Computed values

Task: estimate the r2SCAN on r2SCAN+rVV10 geometries result for a freestanding (110)-oriented tetragonal HfO₂ (P42/nmc) thin film with a thickness of 3 cation layers (clean slab, indexed to a 3.6 × 3.6 × 5.2 Å bulk cell) (remark: not checked against measurements; the film left that phase as it relaxed, and what it became depends on the search).
Answer: slab energy in excess of the bulk crystal divided by the total area of both surfaces 1.397 J/m2, ΔE_tot w.r.t. the bulk P21/c phase 903.3 meV per cation and magnitude of the vacuum-level step across the film 0.01 eV

Task: estimate the LDA on r2SCAN+rVV10 geometries result for a freestanding (001)-oriented nonpolar Pbcn ZrO₂ thin film with a thickness of 2 cation layers (clean slab, indexed to a 5.0 × 5.6 × 5.2 Å bulk cell) (remark: not checked against measurements; the Pbcn crystal isn't quite a minimum; the film left that phase as it relaxed, and what it became depends on the search).
Answer: slab energy in excess of the bulk crystal divided by the total area of both surfaces 1.393 J/m2, ΔE_tot w.r.t. the bulk P21/c phase 1425.9 meV per cation and magnitude of the vacuum-level step across the film 0.00 eV

Task: estimate the LDA on r2SCAN+rVV10 geometries result for a freestanding Hf₀.₅Zr₀.₅O₂ membrane with (111) faces and 5 cation layers, derived from the polar oIII polymorph (Pca2_1) (c-axis polarization, plane-by-plane Hf/Zr alternation, 2 extra F⁻ on the + surface and as many F in place of O on the − surface per 45 Å² cell) (remark: not checked against measurements; includes the effect of the field from its faces' net charge; it may have no barrier to the lower form; only metastable).
Answer: surface excess energy per unit area, averaged over the top and bottom surfaces and referenced to the crystal and free HF and H₂O at 0 K 0.591 J/m2, formation energy relative to bulk monoclinic P21/c and gas-phase HF and H₂O at 0 K 210.7 meV per cation and energy change relative to the clean slab per surface charge pair added, with HF uptake and H₂O release (negative if favourable) -2.831 eV